Calculated properties

trigonal Pb₂K₂Si₂O₇ (P3̄), phosphorus substitutional on oxygen (P_O) (2-fold site), 1 in 14 by DFT-PBE (remark: doubtful: the moment doesn't fit the electron count, so bands are partly filled on this k-mesh) → total spin magnetic moment of the cell 0.500 Bohr magnetons, largest local magnetic moment (spin contribution) 0.151 Bohr magnetons
cubic ordered Al₀.₇₅Ga₀.₂₅N (Pm3̄m), neutral vacant nitrogen site (Va_N) (next to 6 Al), 32-atom cell by DFT (LDA) (remark: doubtful) → total spin magnetic moment of the cell 0.015 Bohr magnetons, largest local magnetic moment (spin contribution) 0.000 Bohr magnetons
monoclinic ordered In₀.₂Ga₀.₄Al₀.₄As (Cm), neutral vacant gallium site (Va_Ga) (site 2 of 2), 30-atom cell by PBEsol+D3(BJ) (remark: doubtful: the moment doesn't fit the electron count, so bands are partly filled on this k-mesh) → total spin magnetic moment of the cell 0.556 Bohr magnetons, largest local magnetic moment (spin contribution) 0.106 Bohr magnetons
Pb2ZrTiO6 (Pmm2), In substituting for Pb, 1 in 8 by DFT-r2SCAN → total spin magnetic moment of the cell 1 Bohr magnetons, largest local magnetic moment (spin contribution) 0.155 Bohr magnetons
tetragonal zinc oxide (ZnO) (P4₂/mnm), copper substitutional on zinc (Cu_Zn), 6.25% Cu by DFT-PBEsol → total spin magnetic moment of the cell 1 Bohr magnetons, largest local magnetic moment (spin contribution) 0.555 Bohr magnetons
NaMnO2 (P-1), neutral Na vacancy, 32-atom cell by DFT-PBEsol (remark: doubtful) → total spin magnetic moment of the cell 0.034 Bohr magnetons, largest local magnetic moment (spin contribution) 3.443 Bohr magnetons
rhombohedral barium titanate, neutral vacant titanium site (Va_Ti), under +1.2% of biaxial strain in the (0001) plane, 35-atom cell by DFT-r2SCAN → total spin magnetic moment of the cell 4 Bohr magnetons, largest local magnetic moment (spin contribution) 0.311 Bohr magnetons
orthorhombic GaLiNa₂As₂ (Cmce), silicon substitutional on arsenic (Si_As) (site 1 of 2), 1 in 8 by DFT-PBE (remark: doubtful: the moment doesn't fit the electron count, so bands are partly filled on this k-mesh) → total spin magnetic moment of the cell 0.677 Bohr magnetons, largest local magnetic moment (spin contribution) 0.094 Bohr magnetons
aluminum arsenide (AlAs), neutral vacant aluminum site (Va_Al), 54-atom cell by DFT-PBE (remark: doubtful: the moment doesn't fit the electron count, so bands are partly filled on this k-mesh) → total spin magnetic moment of the cell 1.25 Bohr magnetons, largest local magnetic moment (spin contribution) 0.110 Bohr magnetons
tetragonal ordered Ge₀.₅Si₀.₅O₂ (P4̄2₁m), neutral vacant silicon site (Va_Si), 24-atom cell by DFT-r2SCAN → total spin magnetic moment of the cell 4 Bohr magnetons, largest local magnetic moment (spin contribution) 0.543 Bohr magnetons
vacancy-ordered double perovskite cesium hafnium chloride, sulfur substitutional on chlorine (S_Cl), 1 in 24 by DFT-HSE06 → total spin magnetic moment of the cell 1 Bohr magnetons, largest local magnetic moment (spin contribution) 0.507 Bohr magnetons
rhombohedral zinc metastannate (ZnSnO₃) (R32), neutral vacant zinc site (Va_Zn), 40-atom cell by DFT-PBEsol → total spin magnetic moment of the cell 2 Bohr magnetons, largest local magnetic moment (spin contribution) 0.201 Bohr magnetons
Al2PAs (P3m1), Ge substituting for Al (site 3 of 6), 1 in 24 by DFT-PBEsol (remark: doubtful: the moment doesn't fit the electron count, so bands are partly filled on this k-mesh) → total spin magnetic moment of the cell 0.556 Bohr magnetons, largest local magnetic moment (spin contribution) 0.067 Bohr magnetons
LiMgN (Pnma), neutral Li vacancy, 24-atom cell by DFT-PBEsol (remark: doubtful: the moment doesn't fit the electron count, so bands are partly filled on this k-mesh) → total spin magnetic moment of the cell 0.862 Bohr magnetons, largest local magnetic moment (spin contribution) 0.104 Bohr magnetons
SnSi3C4 (P3m1), neutral Si vacancy (site 2 of 3), under -1.5% of biaxial strain in the (0001) plane (on the ordered crystal's own axes), 32-atom cell by DFT-PBEsol (remark: doubtful) → total spin magnetic moment of the cell 0.312 Bohr magnetons, largest local magnetic moment (spin contribution) 0.062 Bohr magnetons
epsilon-GaTe (P-6m2), P substituting for Te (site 1 of 2), 1 in 16 by DFT (LDA) (remark: doubtful) → total spin magnetic moment of the cell 0.248 Bohr magnetons, largest local magnetic moment (spin contribution) 0.014 Bohr magnetons
monoclinic ordered BiSbSe₁.₅Te₁.₅ (Cm), neutral vacant antimony site (Va_Sb) (site 2 of 2), 30-atom cell by PBE+D3 (remark: doubtful) → total spin magnetic moment of the cell 0.000 Bohr magnetons, largest local magnetic moment (spin contribution) 0.000 Bohr magnetons
rhombohedral ordered In₀.₅GaAl₀.₅O₃ (R3), neutral vacant indium site (Va_In), 40-atom cell by DFT-PBEsol → total spin magnetic moment of the cell 2.999 Bohr magnetons, largest local magnetic moment (spin contribution) 0.390 Bohr magnetons
rhombohedral ordered Ga₀.₅Al₀.₅P (R3m), neutral vacant phosphorus site (Va_P) (next to 3 Ga and 1 P), 28-atom cell by DFT-PBE (remark: doubtful) → total spin magnetic moment of the cell 0.479 Bohr magnetons, largest local magnetic moment (spin contribution) 0.022 Bohr magnetons
hexagonal ordered W₀.₅Mo₀.₅Te₂ (P6̄m2), indium substitutional on molybdenum (In_Mo), 1 in 4 by rev-vdW-DF2 (remark: doubtful) → total spin magnetic moment of the cell 0.127 Bohr magnetons, largest local magnetic moment (spin contribution) 0.069 Bohr magnetons
tetragonal lithium bromide (LiBr) (I4/mmm), neutral hydrogen interstitial defect (Hᵢ), under +2% of biaxial strain in the (001) plane, 32-atom cell by DFT-PBE → total spin magnetic moment of the cell 1 Bohr magnetons, largest local magnetic moment (spin contribution) 0.206 Bohr magnetons
2H-WSe2 (P63/mmc), Fe substituting for W, under +4.5% of biaxial strain in the (0001) plane, 25% Fe by rev-vdW-DF2 (remark: doubtful: the moment doesn't fit the electron count, so bands are partly filled on this k-mesh) → total spin magnetic moment of the cell 1.531 Bohr magnetons, largest local magnetic moment (spin contribution) 1.650 Bohr magnetons
zirconium disulfide (ZrS₂), neutral vacant sulfur site (Va_S) in a sheet, 36-atom cell by DFT-PBE (remark: doubtful) → total spin magnetic moment of the cell 0.488 Bohr magnetons, largest local magnetic moment (spin contribution) 0.051 Bohr magnetons
trigonal ordered Cd₀.₅Zn₀.₅S₀.₇₅Te₀.₂₅ (P3m1), antimony substitutional on tellurium (Sb_Te), 1 in 4 by DFT-PBE (remark: doubtful: the moment doesn't fit the electron count, so bands are partly filled on this k-mesh) → total spin magnetic moment of the cell 0.670 Bohr magnetons, largest local magnetic moment (spin contribution) 0.144 Bohr magnetons